[PBEsol on rescaled r²SCAN geometries] AuAl2 (Fm-3m), He trapped at a vacancy of Al (remark: not checked against measurements; a site further from the vacancy may bind it more): common logarithm of the vacancy content per matrix atom that puts half of the He in He–vacancy complexes at 100 °C = -1.4, common logarithm of the vacancy content per matrix atom that puts half of the He in He–vacancy complexes at 400 °C = -1.3, common logarithm of the vacancy content per matrix atom that puts half of the He in He–vacancy complexes at 800 °C = -1.3
[PBEsol on rescaled r²SCAN geometries] Ti2N (P42/mnm), He trapped at a vacancy of Ti (remark: not checked against measurements): common logarithm of the vacancy content per matrix atom that puts half of the He in He–vacancy complexes at 100 °C = -23.0, common logarithm of the vacancy content per matrix atom that puts half of the He in He–vacancy complexes at 400 °C = -12.6, common logarithm of the vacancy content per matrix atom that puts half of the He in He–vacancy complexes at 800 °C = -7.7
[RPBE on rescaled r²SCAN geometries] orthorhombic titanium monosilicide (Pnma, #62), He bound to the Si vacancy (remark: not checked against measurements): common logarithm of the vacancy content per matrix atom that puts half of the He in He–vacancy complexes at 100 °C = -37.2, common logarithm of the vacancy content per matrix atom that puts half of the He in He–vacancy complexes at 400 °C = -20.7, common logarithm of the vacancy content per matrix atom that puts half of the He in He–vacancy complexes at 800 °C = -13.1